First-principles data

Calculations on Co substituting for Be in wurtzite BeO (P63mc) (1 in 36) with PBEsol yield a total magnetic moment per cell of 3 Bohr magnetons and a maximum site-projected spin moment of 2.288 Bohr magnetons. Calculations on the neutral point defect V_Si (site 4 of 5) in Ge₉Si₅ (Cm, #8) (supercell size: 42 atoms) with HSE06 (remark: doubtful) yield a total magnetic moment per cell of 0.500 Bohr magnetons and a maximum site-projected spin moment of 0.140 Bohr magnetons.